Computed values

crystal	space group	theory	result
hexagonal Na4ZnPCl3	P6_3/mmc, no. 194	r2SCAN meta-GGA	computed electronic band gap 2.06 eV
tetragonal Sc2ZrN3	P4/nmm, no. 129	r2SCAN meta-GGA	enthalpy of formation -2.13 eV atom⁻¹
monoclinic YBC	C2/m, no. 12	r2SCAN+rVV10	volume 14.2 Å³/atom
monoclinic niobium oxydiiodide (NbOI2)	C2, no. 5	r2SCAN+D4	enthalpy of formation -1.48 eV atom⁻¹